First-principles data

crystal & symmetry & system & method & remark & result \\
\hline
NpIr2Si2 & P4/nmm & Zn substituting for Si (5-fold site), 25% Zn & HSE06 hybrid DFT & not the ground state & density of states within about 0.4 eV of the Fermi level 0.445 states/eV per atom; spin polarisation near the Fermi level 10.58 %; net spin moment of the cell 7.821 μB; largest spin moment on one atom 3.771 μB \\
intermetallic CaMgLaAg & P4mm & substitutional Cd impurity at the Mg site, sublattice concentration 1/8 & r2SCAN+SOC & - & density of states within about 0.4 eV of the Fermi level 0.805 states/eV per atom \\
intermetallic Pt2Pd3 & I4/mmm & - & optB88-vdW & - & density of states within about 0.4 eV of the Fermi level 1.665 states/eV per atom \\
intermetallic Pd3In7 & Im-3m & - & HISS & - & density of states within about 0.4 eV of the Fermi level 0.176 states/eV per atom \\
intermetallic VAgGa & P4/nmm & substitutional Mo impurity at the vanadium site, sublattice concentration 1/8 & HSE06 hybrid DFT & - & density of states within about 0.4 eV of the Fermi level 0.331 states/eV per atom \\
platinum palladium telluride PtPd3Te8 & C2/m & - & rev-vdW-DF2 & - & density of states within about 0.4 eV of the Fermi level 0.486 states/eV per atom \\
intermetallic V2CrCo & P4/mmm & - & SCAN+rVV10 & - & density of states within about 0.4 eV of the Fermi level 0.764 states/eV per atom; spin polarisation near the Fermi level 37.60 %; largest spin moment on one atom 1.395 μB \\
intermetallic CaTi2Ir2 & I4/mmm & neutral Ir interstitial, 25-atom host supercell & r2SCAN meta-GGA & - & density of states within about 0.4 eV of the Fermi level 0.593 states/eV per atom \\
intermetallic Cd4LaZn & Pmma & - & GGA-PBEsol & - & density of states within about 0.4 eV of the Fermi level 0.395 states/eV per atom \\
intermetallic Mg2Pt3Pd8 & P-1 & neutral Pd vacancy (next to 2 Mg, 8 Pd and 2 Pt), 26-atom host supercell & rev-vdW-DF2 & - & density of states within about 0.4 eV of the Fermi level 1.036 states/eV per atom \\
Nb2Pt3S8Se2 & P-3m1 & neutral Pt vacancy (next to 6 Se), 45-atom host supercell & DFT-LDA & doubtful: the cells may differ in a second way, such as a distortion that only some of them made, so their differences needn't come from the stated change & density of states within about 0.4 eV of the Fermi level 0.391 states/eV per atom \\
intermetallic BaMg6Ag4 & P-6m2 & substitutional In impurity at the Mg site (11-fold site), sublattice concentration 1/18 & GGA-PBEsol & - & density of states within about 0.4 eV of the Fermi level 0.523 states/eV per atom \\